LaPdGa2Si (Imm2); r²SCAN+SOC; calculated electronic band gap 0.00 eV